First-principles data

decomposition of chemisorbed or physisorbed C$_{2}$H$_{5}$ to surface-bound CH$_{3}$CH and H on Al/Co-terminated CoAl(110)
functional: harmonic transition-state theory on rev-vdW-DF2
remark: this method missed its lab check on barriers
decadic logarithm of the forward rate coefficient in s⁻¹ at 200 °C: 11.0
decadic logarithm of the forward rate coefficient in s⁻¹ at 300 °C: 11.4
decadic logarithm of the forward rate coefficient in s⁻¹ at 400 °C: 11.6
300 °C reverse rate constant per site at unit coverages, log10(k/s⁻¹): 5.6

the reaction CH3NH2* → CH2NH2* + H* on N-terminated ε-TaN(10-11)
functional: harmonic transition-state theory on rev-vdW-DF2
remark: this method missed its lab check on barriers
decadic logarithm of the forward rate coefficient in s⁻¹ at 200 °C: 4.1
decadic logarithm of the forward rate coefficient in s⁻¹ at 300 °C: 5.5
decadic logarithm of the forward rate coefficient in s⁻¹ at 400 °C: 6.6
300 °C reverse rate constant per site at unit coverages, log10(k/s⁻¹): -0.7
base-10 logarithm of the reactive sticking coefficient at 300 °C: 0.0

the reaction CH3N(CH2)CH2O* + O* → CH3N(CH2)CHO* + OH* on Cu(111)
functional: harmonic transition-state theory on optB88-vdW//rev-vdW-DF2
remark: the same calculation in rev-vdW-DF2 missed its lab check on barriers
200 °C forward rate constant per site at unit coverages, log10(k/s⁻¹): 9.0
300 °C forward rate constant per site at unit coverages, log10(k/s⁻¹): 9.8
400 °C forward rate constant per site at unit coverages, log10(k/s⁻¹): 10.3
300 °C reverse rate constant per site at unit coverages, log10(k/s⁻¹): 2.1

*SiH$_{2}$Cl → *SiH$_{2}$ + *Cl over W(110)
functional: harmonic transition-state theory on RPBE//rev-vdW-DF2
decadic logarithm of the forward rate coefficient in s⁻¹ at 200 °C: 7.5
decadic logarithm of the forward rate coefficient in s⁻¹ at 300 °C: 8.4
decadic logarithm of the forward rate coefficient in s⁻¹ at 400 °C: 9.1
300 °C reverse rate constant per site at unit coverages, log10(k/s⁻¹): 3.4

ring-opening reaction of cyclo[CCCHCHCHCH]* to adsorbed CCHCHCHCHC over Ru(10$\bar{1}$5)
functional: harmonic transition-state theory on rev-vdW-DF2
remark: this method missed its lab check on barriers
decadic logarithm of the forward rate coefficient in s⁻¹ at 200 °C: 7.7
decadic logarithm of the forward rate coefficient in s⁻¹ at 300 °C: 8.7
decadic logarithm of the forward rate coefficient in s⁻¹ at 400 °C: 9.5
300 °C reverse rate constant, log10(k/s⁻¹): 2.1

the reaction Rh(hfac)* + O* → Rh(CF3C(O)CC(CF3)O)* + OH* on Rh(211), hfac: hexafluoroacetylacetonate
functional: harmonic transition-state theory on r²SCAN+rVV10//rev-vdW-DF2
remark: the same calculation in rev-vdW-DF2 missed its lab check on barriers; the slab's lower magnetic state isn't used
200 °C forward rate constant per site at unit coverages, log10(k/s⁻¹): -7.5
300 °C forward rate constant per site at unit coverages, log10(k/s⁻¹): -3.8
400 °C forward rate constant per site at unit coverages, log10(k/s⁻¹): -1.3
300 °C reverse rate constant per site at unit coverages, log10(k/s⁻¹): -5.1

CHC(a) → CH(a) + C(a) on Mo(110) precovered with 6.2 × 10¹⁴ O atoms/cm², 1.12 nm² of surface per periodic cell
functional: harmonic transition-state theory on optB88-vdW//rev-vdW-DF2
remark: the same calculation in rev-vdW-DF2 missed its lab check on clean surfaces' barriers
decadic logarithm of the forward rate coefficient in s⁻¹ at 200 °C: -1.1
decadic logarithm of the forward rate coefficient in s⁻¹ at 300 °C: 1.4
decadic logarithm of the forward rate coefficient in s⁻¹ at 400 °C: 3.2

Al(CH$_{3}$)$_{3}$* dissociation to Al(CH$_{3}$)$_{2}$* + CH$_{3}$* on Al$_{3}$Ta(110)-Al
functional: harmonic transition-state theory on rev-vdW-DF2
remark: this method missed its lab check on barriers; the saddle is mainly another motion than the bond's breaking
decadic logarithm of the forward rate coefficient in s⁻¹ at 200 °C: 9.4
decadic logarithm of the forward rate coefficient in s⁻¹ at 300 °C: 10.0
decadic logarithm of the forward rate coefficient in s⁻¹ at 400 °C: 10.4
300 °C reverse rate constant per site at unit coverages, log10(k/s⁻¹): 9.9
base-10 logarithm of the reactive sticking coefficient at 300 °C: 0.0

the reaction TiBr* + H* → Ti* + HBr* on Si-terminated TiSi(210) (axes b < c < a)
functional: harmonic transition-state theory on optB88-vdW//rev-vdW-DF2
remark: the same calculation in rev-vdW-DF2 missed its lab check on barriers; no saddle, and the path may rise further
200 °C forward rate constant per site at unit coverages, log10(k/s⁻¹): -11.9
300 °C forward rate constant per site at unit coverages, log10(k/s⁻¹): -7.3
400 °C forward rate constant per site at unit coverages, log10(k/s⁻¹): -4.0
300 °C reverse rate constant per site at unit coverages, log10(k/s⁻¹): 12.4

TiHBr$_{3}$* → TiBr$_{3}$* + H* on the Al-terminated Al$_{3}$Ti(110) surface
functional: harmonic transition-state theory on RPBE//rev-vdW-DF2
decadic logarithm of the forward rate coefficient in s⁻¹ at 200 °C: 6.9
decadic logarithm of the forward rate coefficient in s⁻¹ at 300 °C: 8.1
decadic logarithm of the forward rate coefficient in s⁻¹ at 400 °C: 8.9

Ti(NH$_{2}$)(HF)F(a) → Ti(NH$_{2}$)F(a) + HF(a), TiN(100), N/Ti termination
functional: harmonic transition-state theory on r²SCAN+rVV10//rev-vdW-DF2
remark: the same calculation in rev-vdW-DF2 missed its lab check on barriers; freeing the products takes more than this barrier; a reactant or product has no intact minimum
decadic logarithm of the forward rate coefficient in s⁻¹ at 200 °C: 10.1
decadic logarithm of the forward rate coefficient in s⁻¹ at 300 °C: 10.6
decadic logarithm of the forward rate coefficient in s⁻¹ at 400 °C: 10.9

cleavage of SiH$_{3}$SiH$_{2}$* into SiH$_{3}$* and SiH$_{2}$* on MnP-type RhSi(011) terminated by Si (axis convention b < a < c)
functional: harmonic transition-state theory on RPBE//rev-vdW-DF2
remark: an adsorbate has partly split; the saddle has no imaginary mode on a rigid slab; the saddle is mainly another motion than the bond's breaking
decadic logarithm of the forward rate coefficient in s⁻¹ at 200 °C: 8.3
decadic logarithm of the forward rate coefficient in s⁻¹ at 300 °C: 9.1
decadic logarithm of the forward rate coefficient in s⁻¹ at 400 °C: 9.6